Calculated properties

r2SCAN predicts that HfIrAl5 in #123 has a theoretical band gap of 0.00 eV.
r²SCAN+rVV10 shifted to the HSE06 gap predicts that Ca2Bi10O17 in #8 has a refractive index at long wavelengths of 2.32, an electronic permittivity of 5.40, a refractive index at 589 nm of 2.49, a birefringence at long wavelengths of 0.086, a birefringence at 589 nm of 0.103 and an onset of direct absorption at 1 per μm of 2.43 eV.
r2SCAN predicts that Ti4TaC5 in I4/m has a unscreened plasma energy of free electrons of 4.93 eV, a lowest plasmon of 11.70 eV, a sunlight absorbed by an opaque piece of 52 %, a daylight through a 10 nm film of 26 %, a width of hyperbolic range of 0.00 eV and a mean interband ε2 from 800 to 2500 nm of 8.3.
r²SCAN+rVV10 gives CsUSeS in #160 a volume of 31.7 Å³ per atom.
HSE06 predicts that Na2Li2TcO4 in #12 has a theoretical least direct gap of 3.09 eV.
r2SCAN predicts that FeNiIr in Imm2 has a net magnetic moment of 0.00 μB per atom.
r²SCAN+rVV10 predicts that C7H5BrClNO2 in #1 has an energy above hull of 318 meV/atom, a cohesive energy of 4.86 eV/atom and a density of 2.03 g/cm³.
r2SCAN gives Cu3P4S3Br3 in #62 a r2SCAN gap without the coupling of 1.72 eV.
r2SCAN gives Sr2MgZn3 in #69 a states at the Fermi level per eV per atom of its element (Sr 4d) of 1.10 and a states at the Fermi level per eV per atom of its element (Zn 3d) of 0.006.
r²SCAN+rVV10 gives Ra3SrS4 in #65 an electron mass (along b) of 0.42 m_e, an electron mass (along c) of 0.53 m_e and an electron mass (along a) of 0.53 m_e.
r2SCAN gives Mg2Rh3Sb2 in #160 (remark: metallic, and in good metals electrons carry most of the heat) a bulk over shear modulus of 1.94, a longitudinal sound speed of 5.21 km/s, a transverse sound speed of 2.88 km/s, a mean sound speed of 3.21 km/s, a Debye temperature of 370 K and a minimum lattice thermal conductivity of 0.91 W/(m K).
r2SCAN predicts that Sr4MgIn3 in #166 has a bulk modulus of 28 GPa.